band alignment in G0W0 (on r²SCAN's bands) gives the tetragonal AgMg2AlS4 (1 0 1) surface (I-42m) a G0W0 ionization potential of 7.30 eV and an EA (G0W0, most stable surface) of 3.19 eV.
band alignment in G0W0 (on r²SCAN's bands) gives the orthorhombic LiGe2N3 (1 1 0) surface (Cmc2_1) (remark: about 0.4 eV more on a face of like energy) a G0W0 ionization potential of 7.12 eV and an electron affinity χ at the G_0W_0 level of 2.30 eV.
G0W0@r²SCAN, with the vacuum from r²SCAN gives the trigonal Y2ScN3 (10-12) surface (P-3m1) a G0W0 ionization potential of 4.05 eV and an electron affinity χ at the G_0W_0 level of 2.97 eV.
band alignment in G0W0 (on r²SCAN's bands) gives the (20-1) surface of CdSiAsP (Cc) a G0W0 ionization potential of 5.93 eV and an EA (G0W0, most stable surface) of 4.01 eV.
band alignment in G0W0 (on r²SCAN's bands) gives the (110) surface of SnSe2 (I-42d) (atoms: as cut) a G0W0 ionization potential of 6.89 eV and an electron affinity χ at the G_0W_0 level of 4.64 eV. When SnSe2 (P-3m1) is measured, the electron affinity is 5.18 eV (n-type).
band alignment in G0W0 (on r²SCAN's bands) predicts that the orthorhombic CaGe2O5 (0 0 1) surface (Cmce) (remark: the crystal distorts in a learned potential) has a G0W0 ionization potential of 7.96 eV and an EA (G0W0, most stable surface) of 2.78 eV.
band alignment in G0W0 (on r²SCAN's bands) predicts that the monoclinic MgSbO2Cl (0 1 0) surface (P2_1/m) (atoms: as cut) has a G0W0 ionization potential of 6.66 eV and an electron affinity χ at the G_0W_0 level of 1.49 eV.
band alignment in G0W0 (on r²SCAN's bands) gives the rhombohedral potassium magnesium carbonate (11-20) surface (R-3m) a G0W0 ionization potential of 8.12 eV and an electron affinity χ at the G_0W_0 level of -0.17 eV.